Formula & Space group & Method & RMS atomic displacement (Mg, a axis, 298 K) [Å] & √⟨u_b²⟩ of Mg at 298 K [Å] & rms displacement of Mg along c at 298 K [Å] & RMS atomic displacement (Zn, a axis, 298 K) [Å] & √⟨u_b²⟩ of Zn at 298 K [Å] & rms displacement of Zn along c at 298 K [Å] \\
\hline
MgZn2O3 & #44 & r²SCAN & 0.079 & 0.080 & 0.083 & 0.086 & 0.083 & 0.085 \\